First-principles data

We ran DD-PBE0 on HSE06 geometries on the boron self-interstitial in zinc-blende boron nitride (charge +2, spin 1/2, about C3v symmetry, nucleus: B with 4 N at 1.47 to 1.71 Å and 1 B at 1.72 Å, 1.72 Å from the atom with the most spin, mean of 3 alike) (remark: this charge is never the stable one) and found that its isotropic ¹¹B hyperfine coupling constant is -5.98 MHz, its A_dip(¹¹B) (A∥ = A_iso + 2A_dip) is 3.88 MHz, its C_Q(¹¹B) is -2.57 MHz and its N↑ − N↓ in the atom's Voronoi cell is 0.022 electrons.